DFT results

Compound  Symmetry  Case  Theory  Remark  Result
Nb2CoZn  P4/mmm  -  DFT-PBEsol  -  elastic Debye temperature 375.8 K
rhombohedral AsCl3  R-3  at a pressure of 8 GPa  rev-vdW-DF2  without LO-TO splitting  highest zone-center phonon frequency 329 cm⁻¹
tetragonal TaMnPd6  P4/mmm  -  DFT-PBEsol  -  lowest optical phonon at the zone centre (negative if imaginary) 111.3 cm⁻¹
orthorhombic La4Ir3Ge  Pmm2  -  DFT-r2SCAN  -  longest distance from Ge to its first shell of neighbours 2.597 Å
orthorhombic WTiMo2S8  Imm2  +1.6% uniaxial deformation along [001]  r2SCAN+D3(BJ)  -  calculated band gap 0.00 eV
tetragonal GaAl4N5  I-4  +3% strain along [110], no Poisson relaxation  DFT-HSE06  -  calculated smallest direct gap 4.621 eV
rhombohedral CoPd2PtTe6  R-3  at a pressure of 2 GPa  DFT-r2SCAN  -  lattice constant a 6.906 Å; lattice constant c 16.45 Å; density 9.034 g/cm³; mean distance to the nearest neighbour 2.601 Å; shortest distance from Co to its first shell of neighbours 2.555 Å; longest distance from Co to its first shell of neighbours 2.555 Å
tetragonal GaAl4N2As3  I-4m2  using the InAl4N2As3 cell parameters  DFT-r2SCAN  -  elastic constant C44 73.30 GPa; Poisson's ratio (Hill average) 0.228; longitudinal speed of sound in a polycrystal 6.371 km/s; transverse speed of sound in a polycrystal 3.783 km/s; elastic Debye temperature 478.7 K